Q: What does LDA give for YZr2Pt2Rh [I4mm] (remark: doubtful: it includes the strain energy of another functional's geometry)?
A: The ΔE_mix vs. P4/mmm YZr2Rh3 and P4/mmm YZr2Pt3 is 0.823 meV atom⁻¹.

Task: estimate the HSE06 result for YZr2Rh2Pt [I4/mmm] (remark: doubtful: the cell and its end members may not have kept one structure).
Answer: ΔE_mix vs. P4/mmm YZr2Rh3 and P4/mmm YZr2Pt3 -3.105 meV atom⁻¹